{"compound": "Sc4C2SSe", "space_group": "P-6m2, No. 187", "method": "PBEsol", "heat of formation [eV atom⁻¹]": -1.33}
{"compound": "PdAu3Sn6", "space_group": "P21/c, No. 14", "method": "HSE06", "remark": "doubtful: it includes the strain energy of another functional's geometry", "heat of formation [eV atom⁻¹]": -0.17}
{"compound": "Mn4Ni5PdCu2", "space_group": "I4mm, No. 107", "method": "r²SCAN", "heat of formation [eV atom⁻¹]": -0.20}
{"compound": "HfZr4C5", "space_group": "I4/mmm, No. 139", "method": "PBEsol", "heat of formation [eV atom⁻¹]": -0.95}
{"compound": "Ti2V2C3N", "space_group": "R-3m, No. 166", "method": "r²SCAN", "heat of formation [eV atom⁻¹]": -1.06}
{"compound": "Cd3Zn3S2Te4", "space_group": "Pm", "method": "r²SCAN", "heat of formation [eV atom⁻¹]": -0.61}
{"compound": "ScBN2", "space_group": "P3m1, No. 156", "method": "HSE06", "heat of formation [eV atom⁻¹]": -0.76}
{"compound": "AsPN2F4", "space_group": "Cm, No. 8", "method": "PET-MAD-S 1.6+D3(BJ) (machine-learned potential)", "heat of formation [eV atom⁻¹]": -1.52}
{"compound": "CaZrNb2O8", "space_group": "I-4m2, No. 119", "method": "r²SCAN", "heat of formation [eV atom⁻¹]": -3.17}
{"compound": "Ag2CuInS4", "space_group": "I-4", "method": "LDA", "remark": "doubtful: it includes the strain energy of another functional's geometry", "heat of formation [eV atom⁻¹]": -0.31}
{"compound": "AgC2S2O6F6", "space_group": "P-1, No. 2", "method": "HSE06+D3(BJ)", "remark": "doubtful: it includes the strain energy of another functional's geometry", "heat of formation [eV atom⁻¹]": -1.30}
{"compound": "Cs2RbK2LiBi2", "space_group": "R3m, No. 160", "method": "PBEsol", "heat of formation [eV atom⁻¹]": -0.41}
{"compound": "NbW2", "space_group": "Cmmm, No. 65", "method": "PET-MAD-S 1.6 (machine-learned potential)", "heat of formation [eV atom⁻¹]": -0.04}
{"compound": "Sc4CoNi3", "space_group": "P4/mmm", "method": "WC", "remark": "doubtful: it includes the strain energy of another functional's geometry", "heat of formation [eV atom⁻¹]": -0.47}
{"compound": "RbSr2BiO5", "space_group": "Immm, No. 71", "method": "PBEsol", "heat of formation [eV atom⁻¹]": -1.99}
{"compound": "Mn2GeSe4", "space_group": "I-42m, No. 121", "method": "r²SCAN", "remark": "not the ground state", "heat of formation [eV atom⁻¹]": -0.65}
{"compound": "Fe4Al3", "space_group": "I4/mmm", "method": "r2SCAN-L", "remark": "doubtful: it includes the strain energy of another functional's geometry", "heat of formation [eV atom⁻¹]": -0.25}
{"compound": "Ba2Mg3AlGe4", "space_group": "P-4m2, No. 115", "method": "HSE06", "heat of formation [eV atom⁻¹]": -0.46}
{"compound": "NbIrIn", "space_group": "P-62m, No. 189", "method": "HSE06", "remark": "doubtful: it includes the strain energy of another functional's geometry", "heat of formation [eV atom⁻¹]": -0.41}
{"compound": "MgCu2SiTe2S2", "space_group": "Pmn21, No. 31", "method": "HSE06", "heat of formation [eV atom⁻¹]": -0.57}
{"compound": "Hf3Si2", "space_group": "P4/mbm, No. 127", "method": "HSE06", "remark": "doubtful: it includes the strain energy of another functional's geometry", "heat of formation [eV atom⁻¹]": -0.86}
{"compound": "HfZr2STe5", "space_group": "Cm, No. 8", "system": "2D form, 1 layer thick", "method": "r2SCAN+D3(BJ)", "heat of formation [eV atom⁻¹]": -1.07}
{"compound": "Sr5Ta2Sb2O15", "space_group": "P3m1, No. 156", "method": "PBEsol", "heat of formation [eV atom⁻¹]": -2.68}
{"compound": "Ag2In", "space_group": "Cmcm, No. 63", "method": "OFR2", "remark": "doubtful: it includes the strain energy of another functional's geometry", "heat of formation [eV atom⁻¹]": -0.05}